Simulation summary

Formula & Method & Remark & Δ$_{r}$H(298 K) [eV] \\
\hline
Ni(CO)$_{4}$(g) + 4 H$_{2}$O$_{2}$(g) → Ni(s) + 4 CO$_{2}$(g) + 4 H$_{2}$O(g) & ωB97M-V with measured sublimation enthalpies & this method missed its lab check & -15.21 \\